Computed values

We ran GGA-PBEsol on ordered Ba₀.₅Ca₁.₅Ge (110) (space group Pmc2₁, orthorhombic) (t_film = 13.0 Å) and found that its electron affinity (EA) is 2.15 eV.
We ran optB88-vdW on a Ta dopant on a Hf site (next to 4 C and 2 N) in Hf₂NbCN₂ (space group I4mm, tetragonal) (1 in every 10 substituted) and found that its average DOS within approximately ±0.4 eV of the Fermi level is 0.312 states/eV per atom.